At the PBEsol on r²SCAN+rVV10 geometries level, perovskite CaTiO3 with 1 Ca replaced by Mg in a supercell of 8 formula units (stress-free, space group Pm, pseudocubic axes a ≤ b ≤ c) (remark: this method missed its lab check) shows an optical dielectric constant along the a axis of 6.27, a clamped-ion permittivity along the b axis of 6.19 and an optical-frequency dielectric constant for E ∥ c of 5.98.

According to DFT-LDA, a (110)-oriented SrTiO3/CaZrO3 perovskite superlattice (1 and 1 cation planes in turn, stress-free, space group Ccc2, pseudocubic axes a ≤ b) (remark: the same calculation in PBEsol on the r2SCAN+rVV10 structure missed its lab check) has an optical dielectric constant along the a axis of 5.13, a clamped-ion permittivity along the b axis of 5.13 and an optical-frequency dielectric constant for E ∥ c of 4.87.

At the DFT-LDA level, anatase-type TiO2 ((100) film at +3% biaxial strain, space group Imma, the ideal anatase cell's axes) (remark: the same calculation in PBEsol on the r2SCAN+rVV10 structure missed its lab check) shows an optical dielectric constant along the a axis of 7.13, a clamped-ion permittivity along the b axis of 6.52 and an optical-frequency dielectric constant for E ∥ c of 6.23.

At the DFT-LDA level, anatase-type TiO2 with Ti-site co-doping by 1 Sc and 1 P per 8 formula units (energetically most favorable arrangement found, no external stress, Cm space group, axes of the anatase parent cell with a ≤ b) (remark: the same calculation in PBEsol on the r2SCAN+rVV10 structure missed its lab check) shows an optical dielectric constant along the a axis of 6.27, a clamped-ion permittivity along the b axis of 5.82 and an optical-frequency dielectric constant for E ∥ c of 5.36.

According to DFT-LDA, the 12-formula-unit anatase TiO2 cell containing 4 Al_Ti and 2 oxygen vacancies (V_O) (lowest-energy arrangement identified, zero stress, space group C2/c, ideal anatase cell setting with a ≤ b) (remark: the same calculation in PBEsol on the r2SCAN+rVV10 structure missed its lab check) has an optical dielectric constant along the a axis of 4.80, a clamped-ion permittivity along the b axis of 4.69 and an optical-frequency dielectric constant for E ∥ c of 5.00.

At the PBEsol on r²SCAN+rVV10 geometries level, a cell of 16 MgO formula units in the NaCl structure with 8 Sr substituting for Mg (one SQS supercell relaxed to zero stress, P1 symmetry, pseudocubic a ≤ b ≤ c) (remark: this method missed its lab check) shows an optical dielectric constant along the a axis of 3.64, a clamped-ion permittivity along the b axis of 3.63 and an optical-frequency dielectric constant for E ∥ c of 3.62.

At the PBEsol on r²SCAN+rVV10 geometries level, anatase-type TiO2 with Ti-site co-doping by 1 Ca and 2 Ta per 8 formula units (energetically preferred among sampled configurations, mechanically free, P1 structure, axes a ≤ b of the anatase parent cell) (remark: this method missed its lab check) shows an optical dielectric constant along the a axis of 5.81, a clamped-ion permittivity along the b axis of 5.65 and an optical-frequency dielectric constant for E ∥ c of 5.23.

At the DFT (PBEsol) level, rutile-structured TiO2 with 2 lanthanum substituted for titanium and 1 missing oxygen atom per 8 formula units (0% biaxially strained (001) film, most favorable arrangement found, P1 structure, a ≤ b in the ideal rutile setting) (remark: the same calculation in PBEsol on the r2SCAN+rVV10 structure missed its lab check; the rutile cell is partly reconstructed) shows an optical dielectric constant along the a axis of 4.95, a clamped-ion permittivity along the b axis of 5.03 and an optical-frequency dielectric constant for E ∥ c of 5.47.

At the DFT (PBEsol) level, perovskite CaTiO3 with 1 Ti replaced by Sn in a supercell of 8 formula units (stress-free, space group P1, pseudocubic axes a ≤ b ≤ c) (remark: the same calculation in PBEsol on the r2SCAN+rVV10 structure missed its lab check) shows an optical dielectric constant along the a axis of 5.84, a clamped-ion permittivity along the b axis of 5.84 and an optical-frequency dielectric constant for E ∥ c of 5.80.

According to PBEsol on r²SCAN+rVV10 geometries, (Mg, La) co-substituted perovskite SrTiO3 (1 Mg on Ti sites and 2 La on Sr sites per 4 formula units) (lowest-energy configuration found, zero stress, space group P1, pseudocubic axes with a ≤ b ≤ c) (remark: this method missed its lab check) has an optical dielectric constant along the a axis of 5.58, a clamped-ion permittivity along the b axis of 5.51 and an optical-frequency dielectric constant for E ∥ c of 5.67.

According to DFT (PBEsol), perovskite SrTiO3 with 4 Sr replaced by Ba in a supercell of 8 formula units (one quasi-random cell, (001) film at +3% biaxial strain, space group Ama2, pseudocubic axes a ≤ b) (remark: the same calculation in PBEsol on the r2SCAN+rVV10 structure missed its lab check; for one orientation of the dopants) has an optical dielectric constant along the a axis of 5.41, a clamped-ion permittivity along the b axis of 5.41 and an optical-frequency dielectric constant for E ∥ c of 6.00.

According to DFT-LDA, perovskite SrHfO3 with 6 Sr replaced by Ca in a supercell of 8 formula units (one quasi-random supercell, stress: none, space group: P21/m, pseudocubic axes: a ≤ b ≤ c) (remark: the same calculation in PBEsol on the r2SCAN+rVV10 structure missed its lab check) has an optical dielectric constant along the a axis of 4.43, a clamped-ion permittivity along the b axis of 4.48 and an optical-frequency dielectric constant for E ∥ c of 4.51.